Simulation summary

With DFT (PBEsol), we obtain for a missing silicon atom paired with germanium at the silicon position (v(Si)–Ge(Si)) in NiSi2 (Fm-3m) (in the energetically most favorable arrangement on its migration route) (remark: not checked against measurements) a V_rel of -7.8 Å³. With rev-vdW-DF2, we obtain for TiF4 on the Si-terminated C49-TiSi2(021) surface (a < c < b) (remark: this method missed its lab check) an adsorption energy ΔE_ads (exothermic negative) of -0.27 eV and an energy of formation from Ti(s), HF(g) and H2(g) of -5.97 eV.